* trigonal LaIrSbO6 (P312, #149), (0001) plane strained biaxially by -4.5%: vdW-DF2 magnetic moment per atom 0.11 Bohr magnetons per atom
* rhombohedral CdCr2TiO6 (cadmium chromium titanium oxide) (R3, #146): WC magnetic moment per atom 0.60 Bohr magnetons per atom
* PtCo4 (I4/m): GGA-PBEsol magnetic moment per atom 1.39 Bohr magnetons per atom
* rhombohedral BaCrF6 (barium chromium fluoride) (R-3m, #166), antiferromagnetic order between adjacent (10-11) planes: GGA-PBEsol magnetic moment per atom 0.00 Bohr magnetons per atom
* tetragonal NpS2 (neptunium sulfide) (P4/nmm, #129): HSE magnetic moment per atom 1.26 Bohr magnetons per atom
* Fe5GaIn2 (P4/mmm), at 20 GPa: GGA-PBEsol (remark: doubtful: it relaxed to a cell whose proportions differ from the given one's by over 8%) magnetic moment per atom 0.93 Bohr magnetons per atom
* rhombohedral VHfTaTe6 (vanadium hafnium tantalum telluride) (R3, #146): r2SCAN+D3(BJ) magnetic moment per atom 0.24 Bohr magnetons per atom
* Ti4FeCo3 (P4/mmm): BEEF-vdW magnetic moment per atom 0.31 Bohr magnetons per atom
* tetragonal Co-Rh compound Co4Rh (I4/m, #87): PBEsol+SOC magnetic moment per atom 1.52 Bohr magnetons per atom
* B19 TiAu, under an applied pressure of 5 GPa: OFR2 (remark: doubtful) magnetic moment per atom 0.49 Bohr magnetons per atom
* CrAsS2 (C2/m), on the lattice of CrSbS2: HSE magnetic moment per atom 0.00 Bohr magnetons per atom
* tetragonal NpCo2Si2 (neptunium cobalt silicide) (I4/mmm, #139): rMS-RPBEl (remark: doubtful) magnetic moment per atom 0.72 Bohr magnetons per atom